When a Zr_Ni center in ilmenite NiTiO3 (space group R-3) (1 of 8 replaced) is calculated with r2SCAN (remark: not the ground state), the total spin magnetic moment of the cell is 12 Bohr magnetons and the highest spin moment of any atom is 1.607 Bohr magnetons.
We ran HSE06 on the (11-20) face of SrBeAsH (space group P3m1) (t_film = 4.0 Å) and found that its slab thickness between the outermost nuclei is 3.970 Å and its separation of the closest pair of atoms is 1.428 Å.
When the (1 0 1) face of Cr8Rh (space group I4/mmm) (t_film = 8.1 Å) is calculated with r2SCAN, the DOS near EF (about ±0.2 eV) is 1.016 states/eV per atom.
When a v_Cu^{0} center (site 2 of 2) in YCu6Ga6 (space group C2/m) (pure-element reservoirs, 26-atom supercell) is calculated with r2SCAN+SOC (remark: doubtful: it includes the strain energy of another functional's geometry), the ΔEf is 0.9 eV.
When ZrCo2P2 (space group I4/mmm) is calculated with PBEsol (remark: without LO-TO splitting), the ω_max(Γ) is 486 cm⁻¹.
We ran WC on Heusler ThAu2In (remark: doubtful) and found that its DOS near EF (about ±0.2 eV) is 0.449 states/eV per atom and its Fermi-surface average of vF is 8.337 10⁵ m/s.
When Nb4Ni3Pt (space group Fmm2) is calculated with r2SCAN, the DOS near EF (about ±0.4 eV) is 0.937 states/eV per atom.
When Ba2MgBi2 (space group Cmc21) is calculated with PBEsol, the polycrystalline transverse sound velocity is 1.603 km s⁻¹ and the elastic Debye temperature θD is 156.6 K.
We ran EAM (force field) on the (110) surface of MoFe4 (space group I4/m) (4.5 Å film) and found that its surface energy γ is 1.8 J/m2.
When a Br_N center in pyrite-type PdN2 (1 of 32 replaced) is calculated with r2SCAN+D3(BJ), the calculated E_LUMO − E_HOMO is 0.000 eV.
We ran PBEsol on a v_N^{0} center (next to 2 Sc and 4 Y) in Y2Sc3InN6 (space group P2/m) (pure-element reservoirs, 24-atom supercell) and found that its ΔEf is 3.8 eV.
We ran MACE-MPA-0 (machine-learned potential) on DyAl (space group Pm-3m) and found that its volume is 24 Å³/atom.
We ran r2SCAN on a v_Ir^{0} center (site 2 of 2) in MnIr3 (space group I4/mmm) (32-atom supercell) and found that its DOS near EF (about ±0.4 eV) is 0.819 states/eV per atom, its total spin magnetic moment of the cell is 0.000 Bohr magnetons and its highest spin moment of any atom is 3.676 Bohr magnetons.
We ran vdW-DF2 on an atomically thin sheet of Cu2MoCl6 (space group R3) (1 layer thick) (remark: doubtful: it includes the strain energy of another functional's geometry) and found that its formation energy from the elements is -0.9 eV/atom.
We ran HSE06 on the (1 0 0) face of TiPt5 (space group Cmmm) (t_film = 7.7 Å) and found that its DOS near EF (about ±0.2 eV) is 0.590 states/eV per atom.
When the (110) surface of ZnAl3 (space group P4/mmm) (10.0 Å film) is calculated with LDA (VWN) (remark: doubtful), the DOS near EF (about ±0.2 eV) is 0.345 states/eV per atom.
We ran r2SCAN+D3(BJ)-ATM on Cl substituting for S in Ag2Bi2O2SSe (space group P4mm) (1 in 4) and found that its calculated maximum gap around the Fermi energy is 0.714 eV and its calculated E_LUMO − E_HOMO is 0.000 eV.
We ran r2SCAN on Nb2Te3 (space group C2/m) and found that its DOS near EF (about ±0.2 eV) is 0.570 states/eV per atom.
When the (1 1 0) face of half-Heusler DyPtSb (t_film = 4.6 Å) is calculated with PBEsol, the surface energy γ is 1.1 J/m2.
We ran v2-sregTM on Te3As4 (space group C2/m) and found that its DOS near EF (about ±0.4 eV) is 0.201 states/eV per atom.
We ran r2SCAN on a Co_Pt center (site 1 of 4) in Pt2Ag (space group P3) (1 of 24 replaced) and found that its energy of substitution is 0.2 eV.
We ran HSEsol on a La_Zn^{0} center in LaZnGa3 (space group P-1) (30-atom supercell) and found that its DOS near EF (about ±0.4 eV) is 0.266 states/eV per atom.
When a neutral O vacancy (site 3 of 5) in Pb2Ti4O9F2 (space group C2/m) (34-atom cell, from the pure elements) is calculated with r2SCAN+rVV10, the ΔEf is 5.8 eV.
We ran HSEsol+SOC on a (101)-oriented slab of Ca4PtAu (thickness ≈ 12 Å, indexed as {111} in the underlying cubic cell, Mg substituted for the outermost Ca) and found that its calculated electronic band gap is 0.0 eV.